Calculated properties

PBEsol gives Cd_Ag (next to 7 Ag, 2 Au and 2 Ga) in Au₃Ag₇Ga in P3 (substituted fraction x = 1/21) a density of states within about 0.4 eV of the Fermi level of 0.294 states/eV per atom.
PBEsol gives neutral Al_Pt in MgZr₃Pt₂PdAl₂ in Cm (27 atoms per supercell) a density of states within about 0.4 eV of the Fermi level of 0.523 states/eV per atom.
HSE06 predicts that Ge_Si (next to 6 Ni, 1 Ru and 6 Si) in RuNi₃Si₄ in R3 (substituted fraction x = 1/16) has a density of states within about 0.4 eV of the Fermi level of 0.218 states/eV per atom.
r²SCAN gives Pt3Ni5 in Cmmm a density of states within about 0.4 eV of the Fermi level of 1.119 states/eV per atom, a spin polarisation near the Fermi level of -63.39 % and a largest spin moment on one atom of 0.853 μB.
PBEsol gives Si_C in gamma-molybdenum monocarbide (substituted fraction x = 1/18) a density of states within about 0.4 eV of the Fermi level of 0.257 states/eV per atom.
r²SCAN predicts that Fe₅Co₃B₈ in Cm (remark: doubtful: the cells may be in different spin or electronic states, so their differences needn't come from the stated change) has a density of states within about 0.4 eV of the Fermi level of 0.541 states/eV per atom, a spin polarisation near the Fermi level of -35.25 % and a largest spin moment on one atom of 2.104 μB.
PBEsol predicts that Au₄In₇Bi in P4̄3m has a density of states within about 0.4 eV of the Fermi level of 0.345 states/eV per atom.
r2SCAN+SOC predicts that a neutral Pd-on-Ge antisite in HfPdGe in P63mc (36-atom cell) has a density of states within about 0.4 eV of the Fermi level of 0.311 states/eV per atom.
LDA gives neutral V_Nb in Ta₂NbRu in Fm3̄m (32 atoms per supercell) a density of states within about 0.4 eV of the Fermi level of 0.672 states/eV per atom.
PBEsol gives La₃Pt₂Ge₄ in C2/m a density of states within about 0.4 eV of the Fermi level of 0.532 states/eV per atom, a shear modulus (Hill average) of 45.61 GPa, a Young's modulus (Hill average) of 117.6 GPa and a Poisson's ratio (Hill average) of 0.290.
r²SCAN gives neutral S_Sn in VSn₃S₈ in R3̄m (24 atoms per supercell) a density of states within about 0.4 eV of the Fermi level of 0.144 states/eV per atom, a spin polarisation near the Fermi level of 43.49 %, a net spin moment of the cell of 2 μB and a largest spin moment on one atom of 1.680 μB.
r²SCAN predicts that Sr₂RuPt₃Ge₄ in P4̄m2 has a density of states within about 0.4 eV of the Fermi level of 0.399 states/eV per atom.